{"formula": "clean (110) surface of tungsten", "case": "reaction Ru(tmm)(CO)3 → Ru(tmm)(CO)2* + CO* (Ru(tmm)(CO)3 = tricarbonyl(trimethylenemethane)ruthenium) at a full inhibitor layer of butanethiol (bound by BuSH → C4H9S* + ½ H2; 6.1 per nm²), 1.48 nm² slab cell, gas phase at 10 Pa", "xc": "transition-state theory on optB88-vdW//r²SCAN+rVV10", "remark": "not checked against measurements; from a constrained structure, not a true saddle; the inhibitors move aside, over an unknown barrier; the top may be a constrained point on the way into the layer; with estimated vibrations", "decadic logarithm of the rate coefficient in s⁻¹ for reaction out of the adsorbed state at 250 °C": -48.7}
{"formula": "clean (0001) surface of ruthenium", "case": "reaction C7H18NSi* → CH2* + C6H16NSi* at a full inhibitor layer of (diethylamino)trimethylsilane (bound by SiMe3(NEt2) → SiC7H18N* + ½ H2; 1.9 per nm²), in-plane cell area 1.57 nm²", "xc": "optB88-vdW//r²SCAN+rVV10", "remark": "r2SCAN+rVV10 missed its lab check on layers' densities and losses; the products may lie far above their lowest places", "E_rxn, adsorbed final state [eV]": 0.03}
{"formula": "a-HfO₂ (6.7 OH/nm²)", "case": "reaction O-H* + Hf(NMe2)4 → O-Hf(NMe2)3* + HNMe2 (Hf(NMe2)4 = tetrakis(dimethylamido)hafnium) at a full inhibitor layer of octylphosphonic acid (bound by OctPO3H2 + OH* → PC8H17O3* + H* + H2O; 5.0 per nm²), less one molecule per cell,, 1.19 nm² slab cell, gas phase at 10 Pa", "xc": "transition-state theory on HSE06-D3(BJ)//r²SCAN+rVV10", "remark": "not checked against measurements; from a constrained structure, not a true saddle; one patch of a glass that a learned potential made; the final products' energy is unknown; the reference layer relaxed to a lower form; with estimated vibrations", "log10(r_net / s⁻¹) per site at 150 °C, competing reactions neglected": -65.0, "log10(r_net / s⁻¹) per site at 250 °C, competing reactions neglected": -53.6, "log10(r_net / s⁻¹) per site at 350 °C, competing reactions neglected": -45.8}
{"formula": "pristine cubic TaN(100), distorted", "case": "reaction [C5H14NSi]* + Hf(NMe2)4 → NMe2* + [C5H14NSi]Hf(NMe2)3* (Hf(NMe2)4 = tetrakis(dimethylamido)hafnium) at a full inhibitor layer of (dimethylamino)trimethylsilane (bound by SiMe3(NMe2) → SiC5H14N* + ½ H2; 1.9 per nm²), 1.54 nm² slab cell, gas phase at 10 Pa", "xc": "transition-state theory on r²SCAN+rVV10", "remark": "not checked against measurements; an upper limit; from a constrained structure, not a true saddle; its electronic state is in doubt; the ideal slab's distortion is peculiar to this cell; the true top may be higher; with estimated vibrations", "log10 of the pre-exponential factor for the reaction from the adsorbed state in s⁻¹ at 250 °C": 6.6, "decadic logarithm of the rate coefficient in s⁻¹ for reaction out of the adsorbed state at 250 °C": -18.5}
{"formula": "hydroxylated h-La₂O₃(0001) with 10.0 OH nm⁻²", "case": "MoCl5 adsorbed on a full inhibitor layer of butanethiol (bound by BuSH + OH* → C4H9S* + H2O; 5.8 per nm²), 1.20 nm² slab cell, gas phase at 10 Pa", "xc": "transition-state theory on HSE06-D3(BJ)//r²SCAN+rVV10", "remark": "not checked against measurements; its electronic state is in doubt; the slab has a lower form; the surface has many forms, and lower ones may exist; with estimated vibrations", "lg θeq for molecular adsorption at 400 °C, with no reactions considered": -10.1}
{"formula": "a-SiO₂ (4.1 OH/nm²)", "case": "reaction O-H* + Ta(NtBu)(NMe2)3 → O-Ta(NtBu)(NMe2)2* + HNMe2 (Ta(NtBu)(NMe2)3 = (tert-butylimido)tris(dimethylamido)tantalum) at a full inhibitor layer of (dimethylamino)trimethylsilane (bound by SiMe3(NMe2) + H* → SiC3H9* + C2H7N; 2.8 per nm²), 1.45 nm² slab cell, gas phase at 10 Pa", "xc": "transition-state theory on optB88-vdW//r²SCAN+rVV10", "remark": "not checked against measurements; from a constrained structure, not a true saddle; one patch of a glass that a learned potential made; the slab has a lower form; with estimated vibrations", "log10(r_net / s⁻¹) per site at 150 °C, competing reactions neglected": -18.3, "log10(r_net / s⁻¹) per site at 250 °C, competing reactions neglected": -15.6, "log10(r_net / s⁻¹) per site at 350 °C, competing reactions neglected": -13.8}
{"formula": "bare TiN(100)", "case": "reaction RuCpEt(CO)2 → Ru(C5H5)(CO)2* + Et* (RuCpEt(CO)2 = dicarbonyl(cyclopentadienyl)(ethyl)ruthenium) at a full inhibitor layer of butanethiol (bound by BuSH → C4H9S* + ½ H2; 5.6 per nm²), 1.78 nm² cell, gas at 10 Pa", "xc": "transition-state theory on optB88-vdW//r²SCAN+rVV10", "remark": "not checked against measurements; from a constrained structure, not a true saddle; its electronic state is in doubt; the reference layer relaxed to a lower form; with estimated vibrations", "decadic logarithm of the rate coefficient in s⁻¹ for reaction out of the adsorbed state at 250 °C": -40.3}
{"formula": "NH₂/H-terminated Si(100)-(2×1) (one of each per dimer, all NH₂ on the same side of the dimer row)", "case": "reaction Si-H* + Ru(EtCp)2 → Si-Ru(EtCp)* + EtCpH (Ru(EtCp)2 = bis(ethylcyclopentadienyl)ruthenium) at a full inhibitor layer of butanethiol (bound by BuSH + NH2* → C4H9S* + NH3; 3.4 per nm²), less one molecule per cell,, in-plane cell area 1.18 nm²", "xc": "HSE06-D3(BJ)//r²SCAN+rVV10", "remark": "not checked against measurements", "energy of the adsorbed products relative to the separated reactants [eV]": 0.14}
{"formula": "clean (100) surface of copper", "case": "reaction Ru(EtCp)2 → C14H17Ru* + H* (by C-H scission; Ru(EtCp)2 = bis(ethylcyclopentadienyl)ruthenium) at a full inhibitor layer of aniline (bound by aniline → C6H6N* + ½ H2; 3.9 per nm²), less one molecule per cell,, 1.01 nm² slab cell, gas phase at 10 Pa", "xc": "transition-state theory on rev-vdW-DF2//r²SCAN+rVV10", "remark": "not checked against measurements; assumes that the H is carried off; crowded by its periodic images; the inhibitors move aside, over an unknown barrier; with estimated vibrations", "log10(r_net / s⁻¹) per site at 150 °C, competing reactions neglected": -8.1, "log10(r_net / s⁻¹) per site at 250 °C, competing reactions neglected": -6.7, "log10(r_net / s⁻¹) per site at 350 °C, competing reactions neglected": -5.7}
{"formula": "amorphous MoO3 with 4.1 OH per nm² (a model of molybdenum's native oxide)", "case": "reaction O-H* + HfCl4 → O-HfCl3* + HCl at a full inhibitor layer of pyridine (bound by pyridine → C5H4N* + H*; 2.0 per nm²), less one molecule per cell,, 1.46 nm² cell", "xc": "r²SCAN+rVV10", "remark": "not checked against measurements; one patch of a glass that a learned potential made", "reaction energy from the separated reactants to the separated products [eV]": -0.88}
{"formula": "bare noncrystalline Al₂O₃", "case": "reaction Ru(tmm)(CO)3 → RuC7H6O3* (in which its C bonds to the surface's O; Ru(tmm)(CO)3 = tricarbonyl(trimethylenemethane)ruthenium), 1.11 nm² slab cell, gas phase at 10 Pa", "xc": "transition-state theory on r²SCAN+rVV10", "remark": "this method missed its lab check on sticking probabilities; one patch of a glass that a learned potential made; the adsorbed molecule has a nearly broken bond; with estimated vibrations", "log10 of the pre-exponential factor for the reaction from the adsorbed state in s⁻¹ at 250 °C": 12.6, "decadic logarithm of the rate coefficient in s⁻¹ for reaction out of the adsorbed state at 250 °C": 5.7}
{"formula": "hydroxylated monoclinic ZrO2(-111), with 4.5 bridging OH per nm²", "case": "reaction O-H* + Zr(NMe2)4 → O-Zr(NMe2)3* + HNMe2 (Zr(NMe2)4 = tetrakis(dimethylamido)zirconium) at a full inhibitor layer of butanethiol (bound by BuSH + OH* → C4H9S* + H2O; 3.0 per nm²), less one molecule per cell,, 1.33 nm² cell", "xc": "optB88-vdW//r²SCAN+rVV10", "remark": "not checked against measurements; other bonds change too", "energy of the adsorbed products relative to the separated reactants [eV]": -1.54, "reaction energy from the separated reactants to the separated products [eV]": -0.90}
{"formula": "amorphous Si3N4 with 4.3 NH2 and 4.3 NH per nm²", "case": "tetrakis(dimethylamido)hafnium adsorbed on a full inhibitor layer of 1,2-ethanedithiol (bound by ethanedithiol + NH2* → C2H5S2* + NH3; 3.4 per nm²), less one molecule per cell,, 1.16 nm² cell", "xc": "rev-vdW-DF2//r²SCAN+rVV10", "remark": "not checked against measurements; one patch of a glass that a learned potential made; the reference layer relaxed to a lower form; the slab has a lower form", "energy of molecular adsorption, with negative values meaning bound [eV]": -0.79}
{"formula": "Mo(110), with half a layer of O in threefold hollows (2×1)", "case": "reaction C4H9S* → C4H8 + S* + H* at a full inhibitor layer of butanethiol (bound by BuSH → C4H9S* + ½ H2; 5.0 per nm²), 1.82 nm² cell", "xc": "transition-state theory on rev-vdW-DF2//r²SCAN+rVV10", "remark": "r2SCAN+rVV10 missed its lab check on layers' densities and losses; with estimated vibrations", "Arrhenius activation energy Ea,f of the forward step, T = 250 °C [eV]": 1.24, "decadic logarithm of the rate constant for the forward step in s⁻¹ at 250 °C": 1.1, "log kb (base 10, backward reaction, s⁻¹) at 250 °C": 3.9, "activation energy from the local Arrhenius slope for gaseous product desorption at 250 °C [eV]": 0.61, "log10[k_des(product) (s⁻¹)] at 250 °C": 11.7}
{"formula": "hydroxylated rutile SnO2(110), with 4.7 terminal OH and 4.7 bridging OH per nm²", "case": "tetrakis(dimethylamido)hafnium adsorbed on a full inhibitor layer of (dimethylamino)trimethylsilane (bound by SiMe3(NMe2) + H* → SiC3H9* + C2H7N; 2.3 per nm²), less one molecule per cell,, 1.29 nm² cell", "xc": "transition-state theory on r²SCAN+rVV10", "remark": "not checked against measurements; sensitive to the slab's thickness; with estimated vibrations", "kB T² d ln k_des/dT for molecular desorption at 250 °C [eV]": 0.98, "log₁₀ of the Arrhenius prefactor for desorption of the intact molecule, in s⁻¹, at 250 °C": 19.1, "lg(k_des/s⁻¹), molecular desorption, T = 150 °C": 7.4, "lg(k_des/s⁻¹), molecular desorption, T = 250 °C": 9.6, "lg(k_des/s⁻¹), molecular desorption, T = 350 °C": 11.1}
{"formula": "clean TiSi₂(001) with the C54 structure", "case": "reaction C5H7O2* + H2O → Hacac + OH* at a full inhibitor layer of acetylacetone (enol) (bound by Hacac → C5H7O2* + H*; 2.6 per nm²), 1.57 nm² slab cell, gas phase at 10 Pa", "xc": "transition-state theory on rev-vdW-DF2//r²SCAN+rVV10", "remark": "r2SCAN+rVV10 missed its lab check on layers' densities and losses; a structure isn't fully relaxed; includes a rearrangement of the surface; the slab has a lower form", "log10(r_net / s⁻¹) per site at 150 °C, competing reactions neglected": -8.6, "log10(r_net / s⁻¹) per site at 250 °C, competing reactions neglected": -5.7, "log10(r_net / s⁻¹) per site at 350 °C, competing reactions neglected": -3.7, "log10(r_net / s⁻¹) per site at 450 °C, competing reactions neglected": -2.3}